Simulation summary

monoclinic Ba3Sr2Fe3O12 (C2/m) was studied in the learned potential PET-OMATPES, at its own relaxed structure and not DFT's, where its MLIP-relaxed volume equals 15.08 Å3/atom, its MLIP formation energy (MLIP-relaxed structures) equals -2.210 eV/atom and its MLIP energy above competing phases (MLIP-relaxed structures) equals 121 meV atom⁻¹.

Within r²SCAN+rVV10, orthorhombic RbHgScF6 (Amm2) is found to have a net spin moment of 0.00 μB/atom.